DFT results

Crystal; Space group; Case; Functional; Remark; Result
Ba3(BO3)As; P63/mmc; N on O's site; r²SCAN with HSE06 band edges; further charges may be stable; emission width at 300 K (electron capture at charge 0) 0.52 eV
(103)-oriented ThCr2Si2-type LaCo2Si2 surface; I4/mmm; Co termination above Si; r²SCAN; -; work function 3.6 eV
antiperovskite Fe3RhN; Pm-3m; (110) surface, ending in FeRhN over 2 Fe; r²SCAN; -; work function 4.3 eV
(100)-oriented Ho3CrB7 surface; Cmcm; Ho3CrB7 termination above Ho3CrB7; r²SCAN; -; work function 3.8 eV
(110)-oriented half-Heusler ScPtBi surface; -; ScPtBi termination above ScPtBi; r²SCAN; -; "outer atoms move out from slab middle (Sc) -0.19 Å; outer atoms move out from slab middle (Pt) -0.21 Å; outer atoms move out from slab middle (Bi) 0.27 Å"
(10-10)-oriented SrNi3Ge2 surface; P6_3/mmc; NiGe termination above NiGe; r²SCAN; -; work function 4.4 eV
(100)-oriented γ-CuTi-type ZrAg surface; -; ZrAg termination above ZrAg; r²SCAN; -; "outer atoms move out from slab middle (Zr) -0.12 Å; outer atoms move out from slab middle (Ag) 0.00 Å"
(001)-oriented NbAu surface; Cmme; Au termination above Nb; r²SCAN; -; surface energy 1.1 J/m²
BeP2; C2/c; Se on P's site, site 8f at 0.17 0.06 0.92; r²SCAN with HSE06 band edges; -; "unpaired electrons (charge +1) 0.00; unpaired electrons (charge 0) 1"
Al2SiS; I-42d; neutral Al vacancy, Al-rich; r²SCAN; -; defect formation energy 2.4 eV
(110)-oriented Ba2MnTaO6 surface; I4/mmm; MnTaO4 termination above Ba2O2, from the bulk band edges; HSE06; -; ionization potential 6.2 eV
(010)-oriented LiGaBr4 surface; P2_1/c; Li termination above Br; r²SCAN+rVV10; -; tensile surface stress averaged over directions 0.1 N/m
Ba3MgSb2O9; P6_3/mmc; Sb on the Mg site; r²SCAN with HSE06 band edges; further charges may be stable; "zero phonon line (hole capture at charge +1) 2.54 eV; relaxation energy (hole capture at charge +1) 0.97 eV; mean phonon energy (hole capture at charge +1) 75 meV; lower bound on the Huang Rhys factor (hole capture at charge +1) 12.9; classical barrier to nonradiative capture (hole capture at charge +1) 0.64 eV; emission peak if radiative (hole capture at charge +1) 1.58 eV"
LuYO2(O2); Cm; Cl-for-O substitution, site 2a at 0.59 0 0.78; r²SCAN with HSE06 band edges; -; "zero phonon line (electron capture at charge 0) 3.20 eV; relaxation energy (electron capture at charge 0) 1.49 eV; mean phonon energy (electron capture at charge 0) 51 meV; lower bound on the Huang Rhys factor (electron capture at charge 0) 29.0; classical barrier to nonradiative capture (electron capture at charge 0) 0.49 eV; emission peak if radiative (electron capture at charge 0) 1.71 eV"
La1.5Dy0.5O3; Ia-3; random alloy; r²SCAN; -; "mixing energy 19.4 meV/atom; interaction parameter 0.259 eV per shared site; density 6.42 g/cm³; volume above Vegard's law -0.1 %"
CuNb3O8; P21/c; interstitial H; r²SCAN with HSE06 band edges; further charges may be stable; "unpaired electrons (charge +1) 0.00; unpaired electrons (charge 0) 1"
(311)-oriented Co3S4 surface; Fd-3m; S (out of 3 S) termination above Co, 3 S and S, from the bulk band edges; r²SCAN; -; ionization potential 6.1 eV
(10-11)-oriented C14 NbFe2 surface; -; Nb termination above 2 Fe; r²SCAN; -; work function 4.0 eV
RbNa2TmF6; R3; F self-interstitial; r²SCAN with HSE06 band edges; -; "unpaired electrons (charge +1) 0.00; unpaired electrons (charge 0) 1; unpaired electrons (charge -1) 0.00"
PbxZn1−xTe (x = 0.933); Fm-3m; random mixed crystal; r²SCAN+rVV10; The cell didn't keep the structure that is given, since its atoms moved up to 1.3 Å from their sites, so its values are those of a distorted form; "mixing energy 7.7 meV/atom; interaction parameter 0.248 eV per shared site; density 7.92 g/cm³; volume above Vegard's law 2.3 %"
(103)-oriented Ag3InAl2Se6 surface; I-4; 3 Se termination above In2Al, from the bulk band edges; r²SCAN+rVV10; -; electron affinity 4.7 eV
Sr4SbAsO; I4mm; Sb vacancy; r²SCAN+rVV10 with HSE06 band edges; -; "transition level above valence band (+2/+1) 0.59 eV; transition level below conduction band (+2/+1) 1.15 eV; transition level above valence band (+1/0) 1.73 eV; transition level below conduction band (+1/0) 0.01 eV"
(01-12)-oriented Nb7Ni6 μ phase surface; -; NbNi2 termination above Nb; r²SCAN; -; work function 4.3 eV
ZnTaO3F; P-1; Li-for-Zn substitution, in the growth that favours it most; r²SCAN with HSE06 band edges; further charges may be stable; formation energy with Fermi level in mid gap 0.52 eV